{"compound": "(0001)-oriented α-Al2O3 with a hydroxylated surface (15.3 bridging OH sites/nm²)", "system": "ordered monolayer of the aminosilane C15H36N2Si (O-H* + R-SiMe2(NMe2) → O-SiMe2R* + HNMe2, R = 11-aminoundecyl), 2.56 × 10¹⁴ molecules/cm², 2 per cell", "method": "optB88-vdW on rev-vdW-DF2 geometries", "remark": "not checked against measurements", "energy change per molecule on reaction of the gas with the uncoated surface (negative if energy is released) [eV]": -1.49}
{"compound": "bare TiN(100)", "system": "ordered monolayer of the thiol C11H22S (R-SH → RS* + ½ H2, R = undec-10-enyl), 3.74 molecules per nm², 1 per cell", "method": "rev-vdW-DF2", "remark": "not checked against measurements", "energy change per molecule on reaction of the gas with the uncoated surface (negative if energy is released) [eV]": -1.94, "reaction energy per unit area relative to the uncoated surface and gas-phase molecules (negative = favorable) [eV/nm²]": -7.3, "Φ_bare [eV]": 3.20}
{"compound": "clean iridium (111) surface", "system": "ordered monolayer of the carboxylic acid C7H6O2 (R-COOH → RCOO* + ½ H2, R = phenyl), 4.49 × 10¹⁴ molecules/cm², 2 per cell", "method": "rev-vdW-DF2", "remark": "not checked against measurements; a thicker slab probably binds a little more strongly", "energy change per molecule on reaction of the gas with the uncoated surface (negative if energy is released) [eV]": -1.09, "reaction energy per unit area relative to the uncoated surface and gas-phase molecules (negative = favorable) [eV/nm²]": -4.9}
{"compound": "pristine (110) face of NiAl", "system": "ordered monolayer of the sulfonic acid C4H10O3S (R-SO3H → RSO3* + ½ H2, R = butyl), 4.33 × 10¹⁴ molecules/cm², 1 per cell", "method": "r2SCAN+rVV10 on rev-vdW-DF2 geometries", "remark": "not checked against measurements", "energy change per molecule on reaction of the gas with the uncoated surface (negative if energy is released) [eV]": -2.10, "Φ_bare [eV]": 4.90}
{"compound": "bare m-ZrO2(001) surface", "system": "ordered monolayer of the carboxylic acid C13H26O2 (R-COOH → RCOO* + H*, R = dodecyl, H* on a surface anion), 2.48 × 10¹⁴ molecules/cm², 2 per cell", "method": "BEEF-vdW on rev-vdW-DF2 geometries", "remark": "not checked against measurements; the surface may rebuild to a lower form; includes a rearrangement of the surface", "energy change per molecule on reaction of the gas with the uncoated surface (negative if energy is released) [eV]": -2.41}
{"compound": "Si(111), with one H on each top Si atom", "system": "ordered monolayer of the alkene C13H24 (Si-H* + R-CH=CH2 → Si-CH2CH2R*, R = undec-10-enyl), 5.21 molecules per nm², 2 per cell", "method": "r2SCAN+rVV10 on rev-vdW-DF2 geometries", "remark": "not checked against measurements", "energy change per molecule on reaction of the gas with the uncoated surface (negative if energy is released) [eV]": -1.72}
{"compound": "bare hexagonal La2O3(0001)", "system": "ordered monolayer of the carboxylic acid C7H6O2 (R-COOH → RCOO* + H*, R = phenyl, H* on a surface anion), 3.74 molecules per nm², 2 per cell", "method": "rev-vdW-DF2", "remark": "not checked against measurements; includes a rearrangement of the surface", "energy change per molecule on reaction of the gas with the uncoated surface (negative if energy is released) [eV]": -2.16, "reaction energy per unit area relative to the uncoated surface and gas-phase molecules (negative = favorable) [eV/nm²]": -8.1}
{"compound": "bare Al(111)", "system": "ordered monolayer of the sulfonic acid C10H5F17O3S (R-SO3H → RSO3* + ½ H2, R = 1H,1H,2H,2H-perfluorodecyl), 3.63 molecules per nm², 1 per cell", "method": "r2SCAN+rVV10 on rev-vdW-DF2 geometries", "remark": "not checked against measurements; a thicker slab binds a little more weakly", "energy change per molecule on reaction of the gas with the uncoated surface (negative if energy is released) [eV]": -3.03}
{"compound": "clean TiO2 anatase (101)", "system": "ordered monolayer of the thiol C11H25NS (R-SH → RS* + H*, R = 11-aminoundecyl, H* on a surface anion), 5.17 × 10¹⁴ molecules/cm², 2 per cell", "method": "BEEF-vdW on rev-vdW-DF2 geometries", "remark": "not checked against measurements; protons moved, so the layer isn't quite the equation's product", "energy change per molecule on reaction of the gas with the uncoated surface (negative if energy is released) [eV]": -1.02}
{"compound": "bare Ru(10-10)", "system": "ordered monolayer of the amine C4H11N (R-NH2 → RNH2*, R = butyl), 3.49 molecules per nm², 2 per cell", "method": "optB88-vdW on rev-vdW-DF2 geometries", "remark": "not checked against measurements", "energy change per molecule on reaction of the gas with the uncoated surface (negative if energy is released) [eV]": -1.69}
{"compound": "clean rhenium (0001) surface", "system": "ordered monolayer of the amine C4H11N (R-NH2 → RNH2*, R = butyl), 5.08 × 10¹⁴ molecules/cm², 1 per cell", "method": "r2SCAN+rVV10 on rev-vdW-DF2 geometries", "remark": "not checked against measurements", "energy change per molecule on reaction of the gas with the uncoated surface (negative if energy is released) [eV]": -1.27, "Φ_bare [eV]": 5.16}
{"compound": "clean titanium (0001) surface", "system": "ordered monolayer of the amine C6H7N (R-NH2 → RNH2*, R = phenyl), 3.37 × 10¹⁴ molecules/cm², 1 per cell", "method": "rev-vdW-DF2", "remark": "not checked against measurements; r2SCAN+rVV10's magnetism here may be an artefact; a ring has leant over, and binds through its carbons; without spin, though the layer may be magnetic", "energy change per molecule on reaction of the gas with the uncoated surface (negative if energy is released) [eV]": -3.16, "reaction energy per unit area relative to the uncoated surface and gas-phase molecules (negative = favorable) [eV/nm²]": -10.6}
{"compound": "clean platinum (111) surface", "system": "ordered monolayer of the amine C4H11N (R-NH2 → RNH2*, R = butyl), 4.28 × 10¹⁴ molecules/cm², 2 per cell", "method": "rev-vdW-DF2", "remark": "not checked against measurements", "energy change per molecule on reaction of the gas with the uncoated surface (negative if energy is released) [eV]": -1.29, "reaction energy per unit area relative to the uncoated surface and gas-phase molecules (negative = favorable) [eV/nm²]": -5.5, "Φ_bare [eV]": 5.99}
{"compound": "bare AlN(10-10)", "system": "ordered monolayer of the phosphonic acid C10H6F17O3P (R-PO(OH)2 → RPO3H* + H*, R = 1H,1H,2H,2H-perfluorodecyl, H* on a surface anion), 2.59 molecules per nm², 2 per cell", "method": "optB88-vdW on rev-vdW-DF2 geometries", "remark": "not checked against measurements; protons moved, so the layer isn't quite the equation's product", "energy change per molecule on reaction of the gas with the uncoated surface (negative if energy is released) [eV]": -7.63}
{"compound": "clean copper (100) surface", "system": "ordered monolayer of the thiol C6H5F9S (R-SH → RS* + ½ H2, R = 1H,1H,2H,2H-perfluorohexyl), 3.16 × 10¹⁴ molecules/cm², 1 per cell", "method": "BEEF-vdW on rev-vdW-DF2 geometries", "remark": "not checked against measurements; without the metal adatoms that real thiolates bind", "energy change per molecule on reaction of the gas with the uncoated surface (negative if energy is released) [eV]": -1.51}
{"compound": "clean rhodium (111) surface", "system": "ordered monolayer of the alcohol C12H26O (R-OH → RO* + ½ H2, R = dodecyl), 4.02 × 10¹⁴ molecules/cm², 1 per cell", "method": "optB88-vdW on rev-vdW-DF2 geometries", "remark": "not checked against measurements", "energy change per molecule on reaction of the gas with the uncoated surface (negative if energy is released) [eV]": -1.73}
{"compound": "clean tantalum (110) surface", "system": "ordered monolayer of the phosphonic acid C12H24F3O3P (R-PO(OH)2 → RPO3H* + ½ H2, R = 12,12,12-trifluorododecyl), 3.72 × 10¹⁴ molecules/cm², 2 per cell", "method": "BEEF-vdW on rev-vdW-DF2 geometries", "remark": "not checked against measurements", "energy change per molecule on reaction of the gas with the uncoated surface (negative if energy is released) [eV]": -3.52, "Φ_bare [eV]": 5.00}
{"compound": "bare wurtzite ZnO(10-10)", "system": "ordered monolayer of the carboxylic acid C9H18O2 (R-COOH → RCOO* + H*, R = octyl, H* on a surface anion), 4.47 × 10¹⁴ molecules/cm², 3 per cell", "method": "BEEF-vdW on rev-vdW-DF2 geometries", "remark": "not checked against measurements", "energy change per molecule on reaction of the gas with the uncoated surface (negative if energy is released) [eV]": -2.32}
{"compound": "bare ZrN(100)", "system": "ordered monolayer of the carboxylic acid C9H18O2 (R-COOH → RCOO* + ½ H2, R = octyl), 3.18 molecules per nm², 1 per cell", "method": "optB88-vdW on rev-vdW-DF2 geometries", "remark": "not checked against measurements", "energy change per molecule on reaction of the gas with the uncoated surface (negative if energy is released) [eV]": -3.90}
{"compound": "bare m-HfO2(001) surface", "system": "ordered monolayer of the carboxylic acid C7H5F9O2 (R-COOH → RCOO* + H*, R = 1H,1H,2H,2H-perfluorohexyl, H* on a surface anion), 3.79 × 10¹⁴ molecules/cm², 1 per cell", "method": "BEEF-vdW on rev-vdW-DF2 geometries", "remark": "not checked against measurements; the surface may rebuild to a lower form; includes a rearrangement of the surface", "energy change per molecule on reaction of the gas with the uncoated surface (negative if energy is released) [eV]": -2.25}
{"compound": "pristine (100) face of MgO", "system": "ordered monolayer of the phosphonic acid C12H27O3P (R-PO(OH)2 → RPO3H* + H*, R = dodecyl, H* on a surface anion), 3.79 × 10¹⁴ molecules/cm², 1 per cell", "method": "optB88-vdW on rev-vdW-DF2 geometries", "remark": "not checked against measurements", "energy change per molecule on reaction of the gas with the uncoated surface (negative if energy is released) [eV]": -3.69}
{"compound": "pristine (110) face of RuAl", "system": "ordered monolayer of the alkyne C10H18 (R-C≡CH → RCC* + ½ H2, R = octyl), 3.99 × 10¹⁴ molecules/cm², 1 per cell", "method": "optB88-vdW on rev-vdW-DF2 geometries", "remark": "not checked against measurements; r2SCAN+rVV10's magnetism here may be an artefact", "energy change per molecule on reaction of the gas with the uncoated surface (negative if energy is released) [eV]": -2.97}
{"compound": "bare Ni(111)", "system": "ordered monolayer of the alkyne C8H6 (R-C≡CH → RCC* + ½ H2, R = phenyl), 3.21 molecules per nm², 1 per cell", "method": "optB88-vdW on rev-vdW-DF2 geometries", "remark": "not checked against measurements", "energy change per molecule on reaction of the gas with the uncoated surface (negative if energy is released) [eV]": -2.13}
{"compound": "bare β-Mo2N(001)", "system": "ordered monolayer of the amine C4H11N (R-NH2 → RNH2*, R = butyl), 3.69 molecules per nm², 2 per cell", "method": "optB88-vdW on rev-vdW-DF2 geometries", "remark": "not checked against measurements; r2SCAN+rVV10's magnetism here may be an artefact; the uncoated surface has a lower, rebuilt form", "energy change per molecule on reaction of the gas with the uncoated surface (negative if energy is released) [eV]": -1.56}
{"compound": "bare tetragonal SrTiO3(001), SrO-ended", "system": "ordered monolayer of the sulfonic acid C4H10O3S (R-SO3H → RSO3* + H*, R = butyl, H* on a surface anion), 3.3 × 10¹⁴ molecules/cm², 1 per cell", "method": "r2SCAN+rVV10 on rev-vdW-DF2 geometries", "remark": "not checked against measurements", "energy change per molecule on reaction of the gas with the uncoated surface (negative if energy is released) [eV]": -3.38}
{"compound": "pristine (110) face of RuO2", "system": "ordered monolayer of the sulfonic acid C8H18O3S (R-SO3H → RSO3* + H*, R = octyl, H* on a surface anion), 3.4 × 10¹⁴ molecules/cm², 2 per cell", "method": "rev-vdW-DF2", "remark": "not checked against measurements; r2SCAN+rVV10's magnetism here may be an artefact; without spin, though the layer may be magnetic", "energy change per molecule on reaction of the gas with the uncoated surface (negative if energy is released) [eV]": -3.09, "reaction energy per unit area relative to the uncoated surface and gas-phase molecules (negative = favorable) [eV/nm²]": -10.5}
{"compound": "clean rutile SnO2 (110) surface", "system": "ordered monolayer of the carboxylic acid C9H18O2 (R-COOH → RCOO* + H*, R = octyl, H* on a surface anion), 4.66 × 10¹⁴ molecules/cm², 2 per cell", "method": "BEEF-vdW on rev-vdW-DF2 geometries", "remark": "not checked against measurements; sensitive to the slab's thickness; not every molecule is bonded to the surface; protons moved, so the layer isn't quite the equation's product", "energy change per molecule on reaction of the gas with the uncoated surface (negative if energy is released) [eV]": -1.96}
{"compound": "adsorbate-free θ-phase TaN(0001) with Ta as the top layer", "system": "ordered monolayer of the amine C6H7N (R-NH2 → RNH2*, R = phenyl), 3.84 × 10¹⁴ molecules/cm², 2 per cell", "method": "BEEF-vdW on rev-vdW-DF2 geometries", "remark": "not checked against measurements; the uncoated surface has a lower, rebuilt form; a ring has leant over, and binds through its carbons", "energy change per molecule on reaction of the gas with the uncoated surface (negative if energy is released) [eV]": -1.50}
{"compound": "bare Au(111)", "system": "ordered monolayer of the carboxylic acid C11H5F17O2 (R-COOH → RCOO* + ½ H2, R = 1H,1H,2H,2H-perfluorodecyl), 2.29 molecules per nm², 1 per cell", "method": "rev-vdW-DF2", "remark": "not checked against measurements; without the herringbone reconstruction", "energy change per molecule on reaction of the gas with the uncoated surface (negative if energy is released) [eV]": -0.34, "reaction energy per unit area relative to the uncoated surface and gas-phase molecules (negative = favorable) [eV/nm²]": -0.8, "Φ_bare [eV]": 5.48}
{"compound": "bare rutile GeO2(110)", "system": "ordered monolayer of the amine C6H7N (R-NH2 → RNH2*, R = phenyl), 4.2 molecules per nm², 3 per cell", "method": "rev-vdW-DF2", "remark": "not checked against measurements; sensitive to the slab's thickness; not every molecule is bonded to the surface", "energy change per molecule on reaction of the gas with the uncoated surface (negative if energy is released) [eV]": -1.49, "reaction energy per unit area relative to the uncoated surface and gas-phase molecules (negative = favorable) [eV/nm²]": -6.3}
{"compound": "clean cobalt (0001) surface", "system": "ordered monolayer of the phosphonic acid C18H39O3P (R-PO(OH)2 → RPO3H* + ½ H2, R = octadecyl), 3.17 × 10¹⁴ molecules/cm², 1 per cell", "method": "BEEF-vdW on rev-vdW-DF2 geometries", "remark": "not checked against measurements", "energy change per molecule on reaction of the gas with the uncoated surface (negative if energy is released) [eV]": -2.29, "Φ_bare [eV]": 5.13}
{"compound": "clean silver (111) surface", "system": "ordered monolayer of the thiol C11H24OS (R-SH → RS* + ½ H2, R = 11-hydroxyundecyl), 3.97 × 10¹⁴ molecules/cm², 2 per cell", "method": "optB88-vdW on rev-vdW-DF2 geometries", "remark": "not checked against measurements; without the metal adatoms that real thiolates bind", "energy change per molecule on reaction of the gas with the uncoated surface (negative if energy is released) [eV]": -2.03}